Calculated properties

PBEsol gives V2RuB2 (space group Pmmn) a magnetic moment of 0.0 μB per atom.
r2SCAN+U gives PbMnTeO6 (space group P312) a magnetic moment of 0.0 μB per atom.
r²SCAN gives monoclinic Cu2NiSn4 (space group C2/m) a magnetic moment of 0.0 μB per atom.
r²SCAN gives monoclinic Ce3K4O9 (space group Cm) a magnetic moment of 0.0 μB per atom.
r2SCAN+rVV10 predicts that trigonal (CH4)2(S6) (space group P-3) has a magnetic moment of 0.0 μB per atom.
HSE06+D3 predicts that tetragonal Be3Te4Zn (space group I-42m) has a magnetic moment of 0.0 μB per atom.
r²SCAN predicts that monoclinic FeNiSb6 (space group C2/m) has a magnetic moment of 0.0 μB per atom.
r²SCAN gives rhombohedral B6Co12La (space group R-3m) a magnetic moment of 0.5 μB per atom. As measured, it has a saturation moment per atom of 0.285 μB (4 K, at 2 T).
r²SCAN gives rhombohedral Pt4Zr3 (space group R-3) a magnetic moment of 0.0 μB per atom.
r2SCAN+U predicts that tetragonal Ba2CuO6Te (space group I4/mmm) has a magnetic moment of 0.0 μB per atom.
HSE06 predicts that Cd2HfO4 (space group Pbam) has a magnetic moment of 0.0 μB per atom.
r2SCAN+rVV10 gives alpha-AgF2 (space group Pbca) a magnetic moment of 0.0 μB per atom.